Calculated properties

- the reaction MoOCl4* + Si* → MoOCl3* + SiCl* on Si-terminated tetragonal MoSi2(112): rev-vdW-DF2 (remark: this method missed its lab check; the surface itself rearranges) activation energy relative to the separately adsorbed reactants 0.66 eV
- bare Cu(111) surface, reaction Ti(NMe2)4 → C8H23N4Ti* + H* (by C-H scission; Ti(NMe2)4 = tetrakis(dimethylamido)titanium), 0.88 nm² slab cell, gas phase at 10 Pa: transition-state theory on optB88-vdW//r2SCAN+rVV10 (remark: r2SCAN+rVV10 missed its lab check on sticking probabilities; crowded by its periodic images; with estimated vibrations) Arrhenius parameter Ea for the rate constant from the adsorbed state at 250 °C 0.80 eV, log10[k(250 °C)/s⁻¹] for the adsorbed precursor state reacting 5.9, base-10 logarithm of the reverse rate coefficient in s⁻¹ at 250 °C 11.4, base-10 logarithm of the reactive sticking coefficient, 250 °C -5.1